Within DFT (r2SCAN), 121Sb Mössbauer spectroscopy of YScZr2Sb2 (#107) is found to have a ⟨δ⟩ relative to InSb of 2.09 mm/s.

Within r²SCAN+rVV10, 121Sb Mössbauer spectroscopy of SrMg5Sb4 (#164) is found to have a ⟨δ⟩ relative to InSb of 1.43 mm/s.

121Sb Mössbauer spectroscopy of La2MnPt4Sb3 (#115) was studied in DFT (r2SCAN), where its ⟨δ⟩ relative to InSb equals 2.19 mm/s.

The 121Sb Mössbauer spectrum of HfTi3Sb2 (I4mm) was studied in DFT (r2SCAN), where its ⟨δ⟩ relative to InSb equals 2.54 mm/s.